Simulation summary

Within r2SCAN+U, the (112̄0) facet of Sr₄CoO₆ (space group R3̄c, no. 167) (2 Sr termination above 2 O) is found to have an unoccupied surface-state position below the conduction band edge of 0.14 eV and a mean in-plane tensile surface stress of 0.5 N/m.